Computed values

Crystal	Symmetry	System	Method	Surface energy [J/m2]
(010)-oriented Nb2AsP surface	Pc	19.1 Å thin film	r2SCAN+D3(BJ)-ATM	2.2